First-principles data

PdAu$_3$Al (C2/m, monoclinic) by r2SCAN -> volume 16.4 Å³/atom